First-principles data

1. ZrMoTe₄ (P2/m): r2SCAN meta-GGA (remark: doubtful: it includes the strain energy of another functional's geometry) energy of formation -0.53 eV per atom
2. Zn₃PSb (Pmm2): PBEsol+D3(BJ) (remark: doubtful: it includes the strain energy of another functional's geometry) energy of formation 0.07 eV per atom